DFT results

With r²SCAN, we obtain for Cs₂Li₂PuO₄ [C2/m, monoclinic] a mean atomic volume of 16.5 Å³ per atom.